crystal & system & method & remark & result \\
\hline
amorphous SiO2 with 4.1 OH per nm² & surface Si atom (bonded to 4 O, and to N of the adsorbate; 1.4 Å below the adsorbate-free surface's top heavy atom) beside intact adsorbed Zr(NMe2)4, coverage 0.69 per nm² & r²SCAN ΔSCF on r²SCAN+rVV10 geometries & its lab check passed, but had no case like this; one small patch, and a learned potential made the glass; the surface is metastable, as it has a lower form; at best metastable, as a reacted form is lower & Si 2p3/2 binding energy (referenced to the vacuum level of the adsorbate-free surface, calibrated to one measured line) 108.21 eV; Si 2p3/2 core-level shift with respect to the substrate line -0.65 eV; Si 2p3/2 initial-state shift vs. the substrate line -0.22 eV; core-hole screening contribution to the Si 2p3/2 BE shift relative to the substrate signal -0.43 eV \\
H-covered Si(100)-p(2×1) with all dimers doubly occupied (one H per dimer Si) & surface Si atom (bonded to 3 Si, and to Sn of the adsorbate; level with the adsorbate-free surface's top heavy atom) beside the adsorbed product of the step Si-H* + Sn(NMe2)4 → Si-Sn(NMe2)3* + HNMe2, adsorbed at an areal density of 0.85/nm² & PBEsol ΔSCF on r²SCAN+rVV10 geometries & its lab check passed, but had no case like this; the product may have lower forms & Si 2p3/2 binding energy (referenced to the vacuum level of the adsorbate-free surface, calibrated to one measured line) 104.13 eV; Si 2p3/2 core-level shift with respect to the substrate line 0.14 eV \\
Si0.5Ge0.5(100)-2×1 with 1 ML of H (one on every dimer atom) & surface Si atom (bonded to Si and 2 Ge, and to O of the adsorbate; level with the adsorbate-free surface's top heavy atom) beside reacted tBuCOOH (turned into C5H11O2 (with H from the slab, on Si)), adsorbed at an areal density of 0.82/nm² & r²SCAN ΔSCF on r²SCAN+rVV10 geometries & one random arrangement of the alloy; other products may be lower & Si 2p3/2 binding energy (referenced to the vacuum level of the adsorbate-free surface, calibrated to one measured line) 104.80 eV; Si 2p3/2 core-level shift with respect to the substrate line 0.85 eV; Si 2p3/2 initial-state shift vs. the substrate line 0.52 eV; core-hole screening contribution to the Si 2p3/2 BE shift relative to the substrate signal 0.33 eV \\
hydroxylated monoclinic HfO2(-111) surface (2.3 terminal OH/nm², 2.3 bridging OH/nm²) & Si atom (bonded to C and 3 Cl, and to O of the surface) of intact adsorbed Si(nPr)Cl3, adsorbed at an areal density of 0.76/nm² & HSE06 ΔSCF on r²SCAN+rVV10 geometries & its lab check passed, but had no case like this; at best metastable, as a reacted form is lower & Si 2p3/2 binding energy (referenced to the vacuum level of the adsorbate-free surface, calibrated to one measured line) 108.12 eV \\
bare C54-TiSi2(001) & Si atom (bonded to 4 F, and to Si of the surface) of intact adsorbed SiF4, coverage 0.64 per nm² & RPBE ΔSCF on r²SCAN+rVV10 geometries & its lab check passed, but had no case like this; the thin slab distorts; the surface is metastable, as it has a lower form; a bond of the surface opens & BE(Si 2p3/2) relative to the Fermi edge with single-line experimental calibration 102.69 eV; Si 2p3/2 core-level shift with respect to the substrate line 3.61 eV \\
bare NiAl(110) & Si atom (bonded to 2 Cl, and to 2 Ni of the surface) of intact adsorbed SiH2Cl2, coverage 1.08 per nm² & RPBE ΔSCF on r²SCAN+rVV10 geometries & its lab check passed, but had no case like this; partly dissociated, with a bond stretched by over 18% & BE(Si 2p3/2) relative to the Fermi edge with single-line experimental calibration 101.40 eV \\
clean α-Al2O3(0001) surface & Si atom (bonded to 2 H and 2 I, and to O of the surface) of intact adsorbed SiH2I2, adsorbed at an areal density of 0.73/nm² & r²SCAN ΔSCF on r²SCAN+rVV10 geometries & its lab check passed, but had no case like this; at best metastable, as a reacted form is lower & Si 2p3/2 binding energy (referenced to the vacuum level of the adsorbate-free surface, calibrated to one measured line) 107.83 eV \\
Si-face 4H-SiC(0001) with 1 ML of H in on-top sites & surface Si atom (bonded to 3 C, and to Si of the adsorbate; 0.1 Å above the adsorbate-free surface's top heavy atom) beside the adsorbed product of the step Si-H* + SiMe3(NMe2) → Si-SiMe3* + HNMe2, adsorbed at an areal density of 1.02/nm² & r²SCAN ΔSCF on r²SCAN+rVV10 geometries & its lab check passed, but had no case like this; the product may have lower forms & Si 2p3/2 binding energy (referenced to the vacuum level of the adsorbate-free surface, calibrated to one measured line) 105.35 eV; Si 2p3/2 core-level shift with respect to the substrate line -0.28 eV; Si 2p3/2 initial-state shift vs. the substrate line -0.19 eV; core-hole screening contribution to the Si 2p3/2 BE shift relative to the substrate signal -0.09 eV \\
clean Si-Co-Si trilayer-terminated CoSi2(111) & surface Si atom (bonded to 3 Co and 3 Si, and to Se of the adsorbate; level with the adsorbate-free surface's top heavy atom) beside reacted H2Se (split into HSe (on Co and Si) and H (on Co)), adsorbed at an areal density of 0.91/nm² & r²SCAN ΔSCF on r²SCAN+rVV10 geometries & its lab check passed, but had no case like this; other products may be lower & BE(Si 2p3/2) relative to the Fermi edge with single-line experimental calibration 99.34 eV; Si 2p3/2 core-level shift with respect to the substrate line -0.05 eV; Si 2p3/2 initial-state shift vs. the substrate line 0.03 eV; core-hole screening contribution to the Si 2p3/2 BE shift relative to the substrate signal -0.08 eV \\
amorphous InGaZnO4 with 6.9 OH per nm² & Si atom (in Cl4Si2; bonded to Cl and Si, and to 2 O of the surface) of the adsorbed product of the step O-H* + O-Si(SiCl3)Cl2* → (O)2Si(SiCl3)Cl* + HCl (earlier: Si2Cl6 binds at O-H and loses Cl as HCl; SiCl3 = trichlorosilyl), coverage 0.86 per nm² & PBEsol ΔSCF on r²SCAN+rVV10 geometries & its lab check passed, but had no case like this; one small patch, and a learned potential made the glass; the surface is metastable, as it has a lower form; the product may have lower forms & Si 2p3/2 binding energy (referenced to the vacuum level of the adsorbate-free surface, calibrated to one measured line) 106.49 eV \\
bare (110) face of RuAl & Si atom (bonded to O and 3 C) of intact adsorbed SiMe3(OH), adsorbed at an areal density of 1.00/nm² & PBEsol ΔSCF on r²SCAN+rVV10 geometries & its lab check passed, but had no case like this; the hole is probably overscreened in this small cell & BE(Si 2p3/2) relative to the Fermi edge with single-line experimental calibration 101.35 eV \\
β-Si3N4 (0001) with surface densities of 6.0 nm⁻² for NH2 and 6.0 nm⁻² for NH & surface Si atom (bonded to 3 N, and to O of the adsorbate; 1.5 Å below the adsorbate-free surface's top heavy atom) beside reacted W(CO)6 (turned into C6H2NO6W (with NH2 from the slab, on Si)), adsorbed at an areal density of 0.67/nm² & HSE06 ΔSCF on r²SCAN+rVV10 geometries & its lab check passed, but had no case like this; other products may be lower & Si 2p3/2 binding energy (referenced to the vacuum level of the adsorbate-free surface, calibrated to one measured line) 105.38 eV; Si 2p3/2 core-level shift with respect to the substrate line 0.70 eV \\